First-principles data

According to PBE, KEuI3 (Cmcm) has a net magnetization of 1.4 μB per atom.

At the r2SCAN+rVV10 level, triclinic Pb₂TlKS₃ (P1̄) shows a net magnetization of 0.0 μB per atom.